1. orthorhombic Nb₄SiC₂ (space group Cmcm): anisotropic Eliashberg theory in PBEsol T_c obtained by solving the anisotropic Eliashberg equations 0.5 K
2. tetragonal bismuth oxyselenide (Bi₂O₂Se) (space group I4/mmm): HSE06 hybrid DFT computed VBM–CBM gap 1.10 eV